Calculated properties

WC gives Sr2SbTaO6 (Fm-3m, No. 225) (at a pressure of 6 GPa) (remark: doubtful: it includes the strain energy of another functional's geometry) an enthalpy relative to the R-3 structure of 112.9 meV/atom.